Simulation summary

r2SCAN on r2SCAN+rVV10 geometries run on hydroxylated α-Al2O3(0001), with 15.3 bridging OH per nm², C atom (in a molecule with no bond to the surface; bonded to 2 H and 2 C; one of 2 alike) of intact adsorbed BuNH2, coverage 0.73 per nm² finished: atoms-in-molecules (AIM) charge on C in the ground state = 0.02 e, Bader charge on core-ionised C, counting the hole's positive charge = -1.07 e, ΔN_Bader of the adsorbate (core-hole state minus ground state, overestimates charge transfer) = 0.06, difference between the highest and lowest initial-state C 1s shifts of like atoms = 0.06 eV
r2SCAN on r2SCAN+rVV10 geometries run on adsorbate-free cubic-phase TaN(100) with structural distortion, C atom (bonded to 3 H and C) of intact adsorbed BuSH, at a coverage of 0.65/nm² (remark: the thin slab distorts; the surface is metastable, as it has a lower form) finished: atoms-in-molecules (AIM) charge on C in the ground state = -0.04 e
r2SCAN on r2SCAN+rVV10 geometries run on clean C54-TiSi₂(001), C atom (in C3H9Si; bonded to 3 H and Si; one of 2 alike) of reacted SiMe3F (split into C3H9Si (on Si and Ti) and F (on Ti)), at a coverage of 0.64/nm² (remark: the thin slab distorts; the surface is metastable, as it has a lower form; other products may be lower) finished: atoms-in-molecules (AIM) charge on C in the ground state = -0.75 e, Bader charge on core-ionised C, counting the hole's positive charge = -1.41 e, ΔN_Bader of the adsorbate (core-hole state minus ground state, overestimates charge transfer) = 0.67, difference between the highest and lowest initial-state C 1s shifts of like atoms = 0.19 eV
r2SCAN on r2SCAN+rVV10 geometries run on bare β-Si3N4(0001), C atom (bonded to 2 H, N and C; C-N 1.50 Å, C-C 1.52 Å) of intact adsorbed Zr(NEtMe)4, coverage 0.67 per nm² (remark: the surface is metastable, as it has a lower form; partly dissociated, with a bond stretched by over 18%) finished: atoms-in-molecules (AIM) charge on C in the ground state = 0.27 e, Bader charge on core-ionised C, counting the hole's positive charge = -0.79 e, ΔN_Bader of the adsorbate (core-hole state minus ground state, overestimates charge transfer) = 0.16
r2SCAN on r2SCAN+rVV10 geometries run on pristine (001) facet of m-HfO₂, C atom (bonded to 3 H and C; 2.1 Å above the adsorbate-free surface's top heavy atom; one of 2 alike) of intact adsorbed AlEt3, at a coverage of 0.95/nm² (remark: the surface is metastable, as it has a lower form; at best metastable, as a reacted form is lower) finished: atoms-in-molecules (AIM) charge on C in the ground state = 0.04 e, Bader charge on core-ionised C, counting the hole's positive charge = -1.08 e, ΔN_Bader of the adsorbate (core-hole state minus ground state, overestimates charge transfer) = 0.12, difference between the highest and lowest initial-state C 1s shifts of like atoms = 0.16 eV
r2SCAN on r2SCAN+rVV10 geometries run on bare monoclinic ZrO2(-111), C atom (bonded to 3 H and S) of intact adsorbed MeSH, coverage 0.75 per nm² (remark: at best metastable, as a reacted form is lower) finished: atoms-in-molecules (AIM) charge on C in the ground state = -0.07 e, Bader charge on core-ionised C, counting the hole's positive charge = -1.12 e, ΔN_Bader of the adsorbate (core-hole state minus ground state, overestimates charge transfer) = 0.17
r2SCAN on r2SCAN+rVV10 geometries run on α-cristobalite SiO2(101) with 2.4 OSiMe3 and 2.4 OH per nm², surface C atom (bonded to 3 H, and to Si of the adsorbate; 1.0 Å below the adsorbate-free surface's top heavy atom) beside reacted SiH2 (turned into CH5Si (with CH3 from the slab, on Si)), coverage 0.61 per nm² (remark: one of several forms of this termination; other products may be lower) finished: atoms-in-molecules (AIM) charge on C in the ground state = -0.73 e, Bader charge on core-ionised C, counting the hole's positive charge = -1.40 e
r2SCAN on r2SCAN+rVV10 geometries run on (0001)-oriented AlN with three-quarters of a monolayer of fluorine atoms, referenced to the topmost aluminum layer, C atom (bonded to 2 C and N) of intact adsorbed aniline, at a coverage of 1.00/nm² (remark: the slab has an unscreened polarization field; a bond of the surface opens) finished: atoms-in-molecules (AIM) charge on C in the ground state = 0.15 e, Bader charge on core-ionised C, counting the hole's positive charge = -0.86 e, ΔN_Bader of the adsorbate (core-hole state minus ground state, overestimates charge transfer) = 0.23
r2SCAN on r2SCAN+rVV10 geometries run on pristine copper (111) substrate, C atom (bonded to 3 H and C) of intact adsorbed BuPO3H2, at a coverage of 0.67/nm² finished: atoms-in-molecules (AIM) charge on C in the ground state = 0.00 e, Bader charge on core-ionised C, counting the hole's positive charge = -1.13 e, ΔN_Bader of the adsorbate (core-hole state minus ground state, overestimates charge transfer) = 0.23
r2SCAN on r2SCAN+rVV10 geometries run on pristine tungsten (110) substrate, C atom (in C5H7CuO2; bonded to H and 2 C, and to 2 W of the surface) of the adsorbed product of the step Cu(acac)2 → Cu(acac)* + acac*, at a coverage of 0.88/nm² (remark: the product may have lower forms) finished: atoms-in-molecules (AIM) charge on C in the ground state = -0.38 e, Bader charge on core-ionised C, counting the hole's positive charge = -1.13 e, ΔN_Bader of the adsorbate (core-hole state minus ground state, overestimates charge transfer) = 0.81
r2SCAN run on SiC (P63mc), 4H polytype finished: Bader charge of C on the site beside 4 Si = -2.77 e
r2SCAN on r2SCAN+rVV10 geometries run on Si(100)-2×1 surface saturated with H–Si–Si–OH dimers, all oriented the same way within a row, C atom (in C12H31MoN4; bonded to N and 3 C; one of 2 alike) of reacted Mo(NtBu)2(NMe2)2 (turned into C12H31MoN4 (with H from the slab, on O)), at a coverage of 0.42/nm² (remark: the surface is metastable, as it has a lower form; other products may be lower) finished: atoms-in-molecules (AIM) charge on C in the ground state = 0.47 e, Bader charge on core-ionised C, counting the hole's positive charge = -0.66 e, ΔN_Bader of the adsorbate (core-hole state minus ground state, overestimates charge transfer) = 0.15, difference between the highest and lowest initial-state C 1s shifts of like atoms = 0.05 eV
r2SCAN on r2SCAN+rVV10 geometries run on bare Ge(100), with buckled dimers (p(2×2)), C atom (bonded to H, 2 C and Zr; one of 5 alike) of intact adsorbed ZrCp(NMe2)3, coverage 0.78 per nm² finished: atoms-in-molecules (AIM) charge on C in the ground state = -0.14 e, difference between the highest and lowest initial-state C 1s shifts of like atoms = 0.19 eV